Relaxed structures from a DFT study of the ligand transfer F* + SiHCl(CH3)2 → Cl* + SiHF(CH3)2, which hands Cl to a top Si atom (originally bonded to 3 N and 1 F) on β-Si3N4(0001) with 6.0 F and 6.0 NH per nm²

They can include metastable forms and reference structures, such as a clean host or a free molecule. Learned potentials proposed many of the starting structures, and made any amorphous part.

A slab (C2ClF9H34N60Si46), relaxed in r2SCAN+rVV10 with the first 60 atoms held:
152
Lattice="13.1581 0 0 -6.5791 11.3953 0 0 0 25" pbc="T T F"
H 10.907 0.976 6
H 6.859 1.361 6
H 1.971 1.461 6
H 4.328 4.775 6
H 0.28 5.159 6
H 8.55 5.26 6
H -2.251 8.573 6
H 6.859 8.958 6
H 1.971 9.058 6
H 4.546 1.866 6.36
H -0.657 2.727 6.36
H 9.269 3.005 6.359
H -2.033 5.664 6.36
H 5.922 6.525 6.36
H 2.689 6.803 6.359
H 4.546 9.463 6.36
H -0.657 10.323 6.36
H -3.89 10.602 6.359
N 8.772 0 7.197
Si 10.487 0.212 7.197
Si 7.731 1.379 7.197
Si 1.52 2.207 7.197
N -0.203 2.392 7.197
N 4.609 2.426 7.197
N 8.752 2.779 7.197
N 2.193 3.798 7.197
Si 3.908 4.011 7.197
Si 1.152 5.177 7.197
Si 8.099 6.006 7.197
N -1.97 6.225 7.197
N 6.376 6.191 7.197
N 2.173 6.577 7.197
N -4.386 7.597 7.197
Si -2.672 7.809 7.197
Si 7.731 8.975 7.197
Si 1.52 9.804 7.197
N -0.203 9.989 7.197
N 4.609 10.023 7.197
N -4.406 10.375 7.197
N 4.386 0 8.649
N 10.985 1.02 8.649
N 1.97 1.372 8.649
N 6.783 1.406 8.649
Si 5.059 1.591 8.649
Si -1.152 2.42 8.649
Si 9.251 3.586 8.649
N -2.193 3.799 8.649
N 4.406 4.818 8.649
N 0.203 5.205 8.649
N 8.549 5.171 8.649
Si -1.52 5.389 8.649
Si 5.427 6.218 8.649
Si 2.672 7.384 8.649
N 4.386 7.597 8.649
N -2.173 8.617 8.649
N 1.97 8.969 8.649
N 6.782 9.003 8.649
Si 5.059 9.188 8.649
Si -1.152 10.017 8.649
Si -3.908 11.183 8.649
N 8.772 0 10.104
Si 10.488 0.201 10.092
Si 7.738 1.385 10.092
Si 1.51 2.211 10.092
N -0.218 2.388 10.103
N 4.623 2.417 10.104
N 8.754 2.794 10.103
N 2.194 3.798 10.103
Si 3.91 4 10.093
Si 1.161 5.183 10.092
Si 8.089 6.01 10.092
N -1.959 6.214 10.103
N 6.361 6.186 10.105
N 2.177 6.593 10.104
N -4.386 7.598 10.105
Si -2.669 7.799 10.092
Si 7.739 8.983 10.092
Si 1.51 9.807 10.092
N -0.218 9.983 10.102
N 4.62 10.011 10.104
N -4.402 10.391 10.102
N 10.951 1.027 11.536
N 1.993 1.397 11.537
N 6.794 1.374 11.538
N 4.37 4.826 11.538
N 0.215 5.171 11.535
N 8.574 5.198 11.536
N -2.204 8.623 11.538
N 1.991 8.994 11.538
N 6.794 8.971 11.538
Si 5.076 1.591 11.574
Si -1.163 2.406 11.567
Si 9.245 3.604 11.567
Si -1.501 5.385 11.567
Si 5.416 6.203 11.571
Si 2.664 7.399 11.571
Si 5.077 9.185 11.571
Si -1.161 10.005 11.568
Si -3.912 11.199 11.568
N 4.387 0 11.663
N -2.193 3.798 11.666
N 4.386 7.597 11.674
N -0.145 2.359 12.941
N 4.612 2.499 12.948
N 8.693 2.746 12.943
N 6.439 6.152 12.945
N -1.969 6.291 12.942
N 2.107 6.542 12.946
N -0.142 9.958 12.944
N 4.612 10.096 12.946
N -4.462 10.337 12.942
Si 10.466 0.229 12.981
Si 7.732 1.355 12.979
Si 1.541 2.218 12.981
Si 3.886 4.026 12.985
Si 1.148 5.147 12.981
Si 8.125 6.016 12.981
Si -2.691 7.819 12.979
Si 7.73 8.949 12.981
Si 1.544 9.816 12.981
N 8.773 0.001 13.135
N 2.193 3.796 13.134
N -4.384 7.596 13.136
H 4.633 1.984 13.822
H -0.611 2.596 13.808
H 9.13 3.032 13.81
H -1.946 5.765 13.807
H 5.97 6.372 13.815
H 2.561 6.814 13.809
H 4.629 9.568 13.81
H -0.603 10.279 13.788
H -3.979 10.599 13.794
F 10.926 1.07 14.256
F 6.785 1.338 14.261
F 2.011 1.393 14.26
F 4.342 4.882 14.251
F 0.188 5.126 14.255
F 8.625 5.198 14.255
F -2.225 8.637 14.27
F 6.777 8.931 14.26
F 2.042 8.999 14.258
H -2.198 11.361 14.602
Si -2.206 11.332 16.089
H 0.225 11.01 16.322
H -4.649 11.063 16.293
H -3.815 9.499 16.367
H -0.639 9.461 16.369
Cl 4.398 1.932 16.643
C -3.774 10.544 16.686
C -0.665 10.503 16.699
H -0.623 10.515 17.79
H -3.827 10.567 17.777

A slab (C2ClF9H34N60Si46), relaxed in r2SCAN+rVV10 with the first 60 atoms held:
152
Lattice="13.1581 0 0 -6.5791 11.3953 0 0 0 25" pbc="T T F"
H 10.907 0.976 6
H 6.859 1.361 6
H 1.971 1.461 6
H 4.328 4.775 6
H 0.28 5.159 6
H 8.55 5.26 6
H -2.251 8.573 6
H 6.859 8.958 6
H 1.971 9.058 6
H 4.546 1.866 6.36
H -0.657 2.727 6.36
H 9.269 3.005 6.359
H -2.033 5.664 6.36
H 5.922 6.525 6.36
H 2.689 6.803 6.359
H 4.546 9.463 6.36
H -0.657 10.323 6.36
H -3.89 10.602 6.359
N 8.772 0 7.197
Si 10.487 0.212 7.197
Si 7.731 1.379 7.197
Si 1.52 2.207 7.197
N -0.203 2.392 7.197
N 4.609 2.426 7.197
N 8.752 2.779 7.197
N 2.193 3.798 7.197
Si 3.908 4.011 7.197
Si 1.152 5.177 7.197
Si 8.099 6.006 7.197
N -1.97 6.225 7.197
N 6.376 6.191 7.197
N 2.173 6.577 7.197
N -4.386 7.597 7.197
Si -2.672 7.809 7.197
Si 7.731 8.975 7.197
Si 1.52 9.804 7.197
N -0.203 9.989 7.197
N 4.609 10.023 7.197
N -4.406 10.375 7.197
N 4.386 0 8.649
N 10.985 1.02 8.649
N 1.97 1.372 8.649
N 6.783 1.406 8.649
Si 5.059 1.591 8.649
Si -1.152 2.42 8.649
Si 9.251 3.586 8.649
N -2.193 3.799 8.649
N 4.406 4.818 8.649
N 0.203 5.205 8.649
N 8.549 5.171 8.649
Si -1.52 5.389 8.649
Si 5.427 6.218 8.649
Si 2.672 7.384 8.649
N 4.386 7.597 8.649
N -2.173 8.617 8.649
N 1.97 8.969 8.649
N 6.782 9.003 8.649
Si 5.059 9.188 8.649
Si -1.152 10.017 8.649
Si -3.908 11.183 8.649
N 8.773 0 10.103
Si 10.489 0.201 10.093
Si 7.74 1.385 10.091
Si 1.509 2.212 10.091
N -0.219 2.389 10.105
N 4.622 2.417 10.102
N 8.755 2.795 10.104
N 2.194 3.799 10.105
Si 3.91 4.001 10.091
Si 1.161 5.186 10.093
Si 8.087 6.009 10.092
N -1.959 6.213 10.105
N 6.359 6.184 10.104
N 2.178 6.593 10.105
N 8.771 7.596 10.104
Si -2.671 7.798 10.091
Si 7.738 8.982 10.093
Si 1.511 9.807 10.092
N -0.218 9.985 10.102
N 4.621 10.012 10.105
N -4.403 10.39 10.102
N 10.95 1.026 11.538
N 1.993 1.399 11.535
N 6.794 1.372 11.534
N 4.377 4.823 11.537
N 0.217 5.174 11.54
N 8.565 5.196 11.539
N -2.209 8.624 11.535
N 1.992 8.994 11.537
N 6.794 8.972 11.538
Si 5.078 1.584 11.563
Si -1.164 2.405 11.571
Si 9.242 3.604 11.571
Si -1.5 5.388 11.572
Si 5.418 6.206 11.573
Si 2.667 7.401 11.574
Si 5.077 9.186 11.573
Si -1.165 10.003 11.565
Si -3.914 11.201 11.566
N 4.385 -0.001 11.661
N -2.194 3.799 11.674
N 4.388 7.597 11.67
N -0.142 2.353 12.945
N 4.607 2.486 12.938
N 8.686 2.745 12.946
N -1.966 6.299 12.946
N -0.147 9.959 12.939
N -4.463 10.344 12.942
Si 10.464 0.226 12.983
Si 7.727 1.35 12.98
Si 1.544 2.218 12.98
Si 3.887 4.015 12.973
Si 1.154 5.154 12.984
Si 8.12 6.021 12.983
N 6.433 6.164 12.954
N 2.123 6.54 12.951
Si -2.693 7.827 12.981
Si 7.732 8.954 12.981
Si 1.538 9.816 12.98
N 4.611 10.093 12.95
N 8.771 0 13.131
N 2.194 3.797 13.135
N -4.385 7.599 13.135
H 4.633 1.961 13.803
H -0.609 2.59 13.812
H 9.134 3.023 13.81
H -1.935 5.777 13.812
H 5.974 6.501 13.796
H 2.594 6.805 13.812
H 4.636 9.565 13.816
H -0.616 10.175 13.809
H -4.031 10.637 13.81
F 10.921 1.074 14.254
F 6.769 1.334 14.256
F 2.044 1.4 14.256
F 4.365 4.821 14.261
F 0.194 5.126 14.258
F 8.633 5.199 14.251
F -2.231 8.668 14.255
F 6.788 8.945 14.262
F 2.007 9.002 14.261
H 6.323 4.838 15.836
Cl 4.247 7.592 15.784
H 3.276 4.412 16.498
H 7.179 6.207 16.562
C 6.423 5.44 16.74
Si 4.807 6.197 17.236
C 3.423 4.977 17.42
H 6.79 4.79 17.539
H 2.488 5.483 17.665
H 3.647 4.272 18.224
H 4.965 6.997 18.475

A slab (C2ClF9H34N60Si46), relaxed in r2SCAN+rVV10 with the first 60 atoms held:
152
Lattice="13.1581 0 0 -6.5791 11.3953 0 0 0 25" pbc="T T F"
H 10.907 0.976 6
H 6.859 1.361 6
H 1.971 1.461 6
H 4.328 4.775 6
H 0.28 5.159 6
H 8.55 5.26 6
H -2.251 8.573 6
H 6.859 8.958 6
H 1.971 9.058 6
H 4.546 1.866 6.36
H -0.657 2.727 6.36
H 9.269 3.005 6.359
H -2.033 5.664 6.36
H 5.922 6.525 6.36
H 2.689 6.803 6.359
H 4.546 9.463 6.36
H -0.657 10.323 6.36
H -3.89 10.602 6.359
N 8.772 0 7.197
Si 10.487 0.212 7.197
Si 7.731 1.379 7.197
Si 1.52 2.207 7.197
N -0.203 2.392 7.197
N 4.609 2.426 7.197
N 8.752 2.779 7.197
N 2.193 3.798 7.197
Si 3.908 4.011 7.197
Si 1.152 5.177 7.197
Si 8.099 6.006 7.197
N -1.97 6.225 7.197
N 6.376 6.191 7.197
N 2.173 6.577 7.197
N -4.386 7.597 7.197
Si -2.672 7.809 7.197
Si 7.731 8.975 7.197
Si 1.52 9.804 7.197
N -0.203 9.989 7.197
N 4.609 10.023 7.197
N -4.406 10.375 7.197
N 4.386 0 8.649
N 10.985 1.02 8.649
N 1.97 1.372 8.649
N 6.783 1.406 8.649
Si 5.059 1.591 8.649
Si -1.152 2.42 8.649
Si 9.251 3.586 8.649
N -2.193 3.799 8.649
N 4.406 4.818 8.649
N 0.203 5.205 8.649
N 8.549 5.171 8.649
Si -1.52 5.389 8.649
Si 5.427 6.218 8.649
Si 2.672 7.384 8.649
N 4.386 7.597 8.649
N -2.173 8.617 8.649
N 1.97 8.969 8.649
N 6.782 9.003 8.649
Si 5.059 9.188 8.649
Si -1.152 10.017 8.649
Si -3.908 11.183 8.649
N 8.772 0 10.103
Si 10.489 0.203 10.091
Si 7.738 1.385 10.092
Si 1.51 2.211 10.091
N -0.218 2.388 10.105
N 4.621 2.417 10.103
N 8.755 2.793 10.103
N 2.193 3.799 10.102
Si 3.909 4.002 10.092
Si 1.16 5.183 10.092
Si 8.09 6.008 10.092
N -1.96 6.212 10.105
N 6.362 6.187 10.103
N 2.178 6.592 10.104
N -4.387 7.597 10.105
Si -2.67 7.798 10.092
Si 7.738 8.982 10.092
Si 1.51 9.808 10.092
N -0.219 9.986 10.105
N 4.62 10.013 10.104
N -4.403 10.39 10.104
N 10.95 1.03 11.533
N 1.998 1.399 11.532
N 6.79 1.37 11.534
N 4.37 4.832 11.533
N 0.214 5.17 11.536
N 8.578 5.194 11.534
N -2.21 8.625 11.536
N 1.994 8.995 11.535
N 6.791 8.968 11.536
Si 5.074 1.59 11.57
Si -1.156 2.404 11.578
Si 9.247 3.598 11.571
Si -1.502 5.385 11.572
Si 5.418 6.207 11.569
Si 2.665 7.4 11.571
Si 5.075 9.189 11.572
Si -1.164 10.003 11.571
Si -3.917 11.198 11.572
N 4.384 0 11.678
N -2.19 3.795 11.677
N 4.386 7.6 11.676
N 4.618 2.508 12.942
N 8.683 2.743 12.944
N 6.441 6.149 12.942
N -1.963 6.298 12.947
N 2.106 6.546 12.945
N -0.145 9.941 12.947
N 4.61 10.105 12.948
N -4.477 10.336 12.946
Si 10.452 0.236 12.973
Si 7.721 1.351 12.979
Si 1.557 2.223 12.977
N -0.131 2.344 12.953
Si 3.887 4.035 12.979
Si 1.147 5.151 12.982
Si 8.128 6.01 12.98
Si -2.691 7.824 12.98
Si 7.727 8.937 12.977
Si 1.542 9.812 12.979
N 2.196 3.805 13.128
N -4.383 7.591 13.13
N 2.184 11.393 13.127
H 4.634 1.982 13.807
H -0.584 2.575 13.832
H 9.136 3.015 13.808
H -1.921 5.779 13.815
H 5.974 6.379 13.81
H 2.543 6.832 13.813
H 4.613 9.574 13.81
H -0.611 10.18 13.813
H -4.029 10.616 13.81
F 10.874 1.108 14.24
F 2.125 1.407 14.227
F 6.763 1.325 14.254
F 4.347 4.878 14.252
F 0.189 5.131 14.254
F 8.622 5.194 14.255
F -2.239 8.669 14.256
F 6.765 8.88 14.253
F 2.049 8.999 14.255
H 0.004 0.011 14.742
Si 0.001 0.12 16.208
H 2.443 0.124 16.549
H 4.182 11.003 16.514
Cl -0.182 2.157 16.61
H -4.797 9.876 16.625
H 5.191 9.559 16.72
C 5.118 10.63 16.933
C -4.968 10.917 16.915
H 5.077 10.753 18.017
H -4.968 10.965 18.006
